orthorhombic Cu4K4Se3S (space group Imm2, no. 44) by PET-MAD-S 1.6 (machine-learned potential) => speed of sound (shear waves, polycrystal) 2.517 km s⁻¹, Debye temperature from elastic constants 289.4 K
trigonal Pt2Sc3 (space group P-3m1, no. 164) by PET-OMat-S (machine-learned potential) => atomic volume 20.6 A^3/atom
tetragonal AlMgSr (space group P4/nmm, no. 129) by HSE06 => formation energy from the elements -0.15 eV/atom
tetragonal GaCu2AgS4 (space group I-42m, no. 121) by HSE06 => DOS near EF (about ±0.2 eV) 0.573 states/eV per atom
Ti3Ni (space group Pm-3n) by PBEsol+DMFT => largest persistent d-electron local moment in the paramagnet 0.244 μB, highest instantaneous on-site magnetic moment of the d electrons 1.663 μB, quasiparticle mass enhancement 1.257
monoclinic ZnCu2GeS3Te (space group Cm, no. 8) by SevenNet-l3i5+D3(BJ) (machine-learned potential) => bulk elastic modulus 70 GPa
hexagonal CdMgBa (space group P-6m2, no. 187), at the lattice parameters of BaMgAg by PBEsol => lowest optical phonon frequency at Γ (imaginary shown as negative) 76.95 cm⁻¹
AgC2N3 (space group Pnma), +2% biaxial strain in the (001) plane by r2SCAN+rVV10+SOC => strain energy per atom 1.133 meV per atom, average in-plane normal stress (+ tensile, − compressive) 0.650 GPa
Mn6InGaC2 (space group Fm-3m) by PBEsol => bulk elastic modulus 230 GPa
tetragonal Al4NP2Sb (space group P-4m2, no. 115), biaxial ε∥ = +0.8%, (110) plane by MACE-MPA-0 (machine-learned potential) (remark: without LO-TO splitting) => highest phonon wavenumber at q = 0 (without LO–TO splitting) 490 cm⁻¹
cubic TlMg3N (space group Pm-3m, no. 221) by r2SCAN => DOS near EF (about ±0.2 eV) 0.265 states/eV per atom, Voigt–Reuss–Hill shear modulus 48.90 GPa, Young's modulus (Voigt–Reuss–Hill average) 121.4 GPa, single-crystal elastic constant C11 122.2 GPa, single-crystal elastic constant C12 56.37 GPa, single-crystal elastic constant C44 63.75 GPa
orthorhombic GaRuAl (space group Pmmm, no. 47) by PBEsol => DOS near EF (about ±0.2 eV) 0.359 states/eV per atom, average Fermi velocity 8.200 10⁵ m/s, Voigt–Reuss–Hill shear modulus 75.15 GPa, Young's modulus (Voigt–Reuss–Hill average) 192.1 GPa, directionally averaged bare plasma frequency 6.542 eV, mean ρ0 × λ over crystal directions 10.09 10⁻¹⁶ Ω m²
hexagonal PdSrAs (space group P6_3/mmc, no. 194) by r2SCAN => DOS near EF (about ±0.2 eV) 0.646 states/eV per atom, directionally averaged bare plasma frequency 4.670 eV, ωp (basal plane) 5.663 eV, ωp ∥ c 1.136 eV, mean ρ0 × λ over crystal directions 16.28 10⁻¹⁶ Ω m², ab-plane ρ × λ 11.69 10⁻¹⁶ Ω m²
SnSi3O8 (space group C2/m), on the lattice of GeSi3O8 by HSE06 => calculated band-gap energy 6.66 eV
tetragonal Al4Ag (space group I4/mmm, no. 139) by vdW-DF-cx (remark: without LO-TO splitting) => highest phonon wavenumber at q = 0 (without LO–TO splitting) 318 cm⁻¹
MgCd2Te3 (space group P3m1) by r2SCAN => calculated band-gap energy 1.59 eV
orthorhombic RhLiF4 (space group Cmmm, no. 65) by SG4 => lowest optical phonon frequency at Γ (imaginary shown as negative) 55.96 cm⁻¹
monoclinic lutetium pyrogermanate (space group C2/m, no. 12) by PBEsol => Voigt–Reuss–Hill shear modulus 51.66 GPa, Young's modulus (Voigt–Reuss–Hill average) 137.7 GPa, Poisson's ratio (Voigt–Reuss–Hill average) 0.333, polycrystalline longitudinal elastic wave velocity vl 5.513 km s⁻¹, speed of sound (shear waves, polycrystal) 2.762 km s⁻¹
tetragonal In2ZnZr3 (space group P4/mmm, no. 123) by HSE06 => DOS near EF (about ±0.4 eV) 0.563 states/eV per atom
NiAs-type magnesium selenide, biaxial ε∥ = -0.75%, (0001) plane by HSE06 => calculated direct band gap 3.486 eV, strain energy per atom 1.093 meV per atom, average in-plane normal stress (+ tensile, − compressive) -1.200 GPa [lab value: unstrained MgSe (zinc blende, F-43m): band gap = 4.05 eV (300 K)]
tetragonal SnLi2BeS4 (space group I-4, no. 82) by PBEsol (remark: without LO-TO splitting) => highest phonon wavenumber at q = 0 (without LO–TO splitting) 530 cm⁻¹
L21 AlFe2Ta, biaxially strained by +2.4% in the (110) plane, cell otherwise fixed by PBEsol => strain energy per atom 23.86 meV per atom, average in-plane normal stress (+ tensile, − compressive) 12.23 GPa
tetragonal Pt5CdSb (space group P4/mmm, no. 123) by HSE06 => atomic volume 17.3 A^3/atom
V4ZnInN2 (space group P-6m2) by SevenNet-0 (machine-learned potential) => lowest optical phonon frequency at Γ (imaginary shown as negative) 48.71 cm⁻¹